We ran r²SCAN on Zn9In3Ga2 (Immm, No. 71) and found that its width of hyperbolic range is 0.00 eV and its mean interband ε2 from 800 to 2500 nm is 81.

When Y4Rh9Ge5 (R-3m, No. 166) is calculated with r²SCAN, the volume is 17.0 Å³/atom.

When C20H15ClN2O (P-1) is calculated with r²SCAN+rVV10, the electron density of states mass is 5.8 m_e, the effective density of conduction states at 300 K is 3.5e+20 per cm³, the distance to the next conduction band is 0.16 eV, the hole mass is 2.2 m_e, the hole density of states mass is 2.8 m_e and the effective density of valence states at 300 K is 1.2e+20 per cm³.

When Na3MnNp2N6 (C2/m, No. 12) is calculated with r²SCAN, the distance to the next valence band of its spin is 0.16 eV.

We ran r²SCAN+U on Fe21O23 (P1, No. 1) and found that its electron density of states mass is 19 m_e, its effective density of conduction states at 300 K is 2e+21 per cm³, its distance to the next conduction band of its spin is 0.03 eV, its hole density of states mass is 17 m_e, its effective density of valence states at 300 K is 1.7e+21 per cm³ and its distance to the next valence band of its spin is 0.02 eV.

We ran r²SCAN on Y3MoB7 (Cmcm, No. 63) and found that its formation energy is -0.64 eV/atom.

We ran r²SCAN on beta-K2SO4-type Tl2SeO4 and found that its bulk modulus is 24 GPa.

We ran HSE06 on KRhUS3 (Cmcm) and found that its computed band gap is 0.00 eV.